| formula | symmetry | functional | density [g/cm³] | energy above competing phases [meV/atom] | cohesive energy [eV/atom] |
|---|---|---|---|---|---|
| Na2Mn3Cl8 | C2/m | r2SCAN meta-GGA | 2.58 | 43 | 3.43 |